Simulation summary

Within r2SCAN, a Zn atom (bonded to 4 O; 4.00 Å from the defect) at an O vacancy holding two H (charge +2; as one H on metal and a hydroxyl; the missing O was bonded to 2 In, 1 Ga and 1 Zn; nearest metals In at 2.0 Å, Zn at 2.1 Å, Ga at 2.3 Å, In at 2.8 Å and Zn at 3.2 Å) in amorphous InGaZnO4 (remark: not checked against measurements; a learned potential made the glass; without the cell's charged background, about 0.2 eV higher per unit of positive charge; with the core hole its sign may differ) is found to have an initial-state zinc 1s core-electron binding energy minus its mean value in the film without defects of 0.46 eV and an initial-state contribution to the Zn 1s binding energy shift, referenced to the same atom with no defect present of 0.10 eV.